Calculated properties

compound & space group & system & functional & remark & result \\
\hline
monoclinic Ti3Ta4C7 & Cm & (001) in-plane biaxial strain of -2% & SevenNet-0 (machine-learned potential) & - & volume 10.6 Å³ per atom \\
tetragonal NiCo5Ti4 & P4/mmm & - & RPBE & doubtful & density of states within about 0.2 eV of the Fermi level 1.059 states/eV per atom; largest spin moment on one atom 1.049 μB \\